Simulation summary

Ti + I system (two neutral atoms in free space), head-on impact, CM-frame energies, lowest electronic state obtained
functional: scalar-relativistic LDA
remark: not checked against measurements
distance of closest approach (at 1 eV): 1.884 Å
distance of closest approach (at 3 eV): 1.812 Å
distance of closest approach (at 10 eV): 1.653 Å
distance of closest approach (at 30 eV): 1.431 Å
distance of closest approach (at 100 eV): 1.137 Å
distance of closest approach (at 300 eV): 0.866 Å

Ir (Fm-3m), free-standing 0.43 nm diameter [100] nanowire, 4 atoms per repeat, 300 K, current along the wire
functional: PBEsol on rescaled r2SCAN geometries
remark: not checked against measurements
ballistic conductance: 3.79 G₀
ballistic conductance per cross-sectional area: 2.00 ×10¹⁵ S/m²
ratio to the bulk's ballistic conductance per area: 0.969
ratio to the bulk's conductivity (at the same constant relaxation time): 0.433
share of the ballistic conductance in the majority spin channel: 36 %

polar orthorhombic (Pca21) HfO₂ with Nd on 6.25% of the cation sites and compensating vacancies on 1.56% of the O sites, fully relaxed, single Hf₃₀Nd₂O₆₃ SQS
functional: r2SCAN+rVV10
volume per cation site: 33.68 Å³
mean polar displacement of the anions from their fluorite sites: 0.276 Å

a-InGaZnO₄ (low density, 4.75 g/cc), Ga atom (bonded to 5 O; 2.10 Å from the defect) at an O vacancy (charge +2; the missing O was bonded to 1 In, 1 Ga and 2 Zn; nearest metals Zn at 2.0 Å, Ga at 2.1 Å, Zn at 2.1 Å, In at 2.9 Å and Zn at 3.1 Å)
functional: r²SCAN
remark: not checked against measurements; a learned potential made the glass; without the cell's charged background, about 0.2 eV higher per unit of positive charge; with the core hole its sign may differ
initial-state Ga 1s binding-energy shift (relative to its element's mean in the defect-free film): 0.79 eV
initial-state Ga 1s binding-energy shift (relative to the same atom without the defect): 0.45 eV

4H-silicon carbide, point defect B_C, 4H polytype, charge +1, spin 1, on the quasi-cubic site of C, about Cs symmetry, nucleus: Si with 3 C at 1.86 to 1.89 Å and 1 B at 2.01 Å, 2.01 Å from the atom with the most spin, mean of 2 alike
functional: HSE
remark: the ground state is unsure; the isotropic part lacks core polarization
principal ²⁹Si hyperfine value (smallest in size): -12.5 MHz
principal ²⁹Si hyperfine value (middle in size): 15.9 MHz
principal ²⁹Si hyperfine value (largest in size): 16.4 MHz

bare RuAl(110) surface, C atom (in C5CrO5; bonded to O and Cr, and to 2 Ru and Al of the surface; one of 2 alike) of reacted Cr(CO)6 (split into C5CrO5 (on Al and Ru) and CO (on Al and Ru)), adsorbate coverage of 1.00 per nm²
functional: r2SCAN ΔSCF on r2SCAN+rVV10 geometries
remark: its lab check passed, but had no case like this; other products may be lower
core-level C 1s binding energy (from the Fermi level, calibrated to one measured line): 284.98 eV

the gas-phase dissociative ionization e⁻ + GaMe(OH) → GaMe + OH⁺ + 2 e⁻
functional: B2GP-PLYP-D3(BJ)//ωB97X-D3(BJ)
remark: not checked against measurements
thermochemical threshold energy at 0 K: 15.87 eV

a shorted capacitor of wurtzite Al0.67Sc0.33N (0001) between Al(001) electrodes, 8 cation planes thick, ordered alloy with zigzag chains of the rarer cation, fcc Al strained to fit the film, abrupt single-domain model
functional: PBEsol with a finer k-mesh on r2SCAN+rVV10 geometries
remark: the same calculation in r2SCAN+rVV10 missed its lab check; an electrode reconstructed; includes any change in the interface's bonding
change in the electron barrier on polarization switching (pointing away from the electrode minus toward it): -0.52 eV

methylated amorphous SiO₂ model of SiOCH (2.8 × 10¹⁴ Si-CH₃/cm², 1.4 × 10¹⁴ OH/cm²) following chemisorption by O-H* + WF₆ → O-WF₅* + HF, reaction WF5* + H2 → WHF4* + HF, 1.45 nm² supercell
functional: r2SCAN+rVV10
remark: one patch of a glass that a learned potential made; the slab may have a lower form
H-F distance at the transition state (a bond that the reaction forms): 1.14 Å
W-H distance at the transition state (a bond that the reaction forms): 1.86 Å
H-H distance at the transition state (a bond that the reaction breaks): 1.01 Å
W-F distance at the transition state (a bond that the reaction breaks): 2.20 Å
lower bound on the transition state's imaginary frequency: 581 cm-1
zero-point correction to the transition-state energy (relative to the separated reactants): 0.14 eV

scandium-doped bulk GaN in the graphite-like hexagonal phase (sheets held planar, 16.7% doping on a cation basis, dopants filling neighboring sheets one by one), Ga₄₀Sc₈N₄₈ supercell, zero stress
functional: r2SCAN+rVV10
lattice constant a: 3.394 Å
lattice constant c: 4.553 Å

the gas-phase dissociative electron attachment e⁻ + GeMe(NH2)2 → GeMe(NH2) + NH2⁻
functional: r2SCAN-D4//ωB97X-D3(BJ)
remark: not checked against measurements
thermochemical threshold energy at 0 K: 1.39 eV

Al(CH₃)₃* + TaCl₅* -> Al(CH₃)₃Cl* + TaCl₄* on Al-terminated Al₃Ta (110)
functional: harmonic transition-state theory on optB88-vdW//rev-vdW-DF2
remark: the same calculation in rev-vdW-DF2 missed its lab check on barriers; further bonds break past the saddle
log10 of the forward rate constant in s⁻¹ (200 °C, per site at unit coverages): 6.2
log10 of the forward rate constant in s⁻¹ (300 °C, per site at unit coverages): 7.1
log10 of the forward rate constant in s⁻¹ (400 °C, per site at unit coverages): 7.8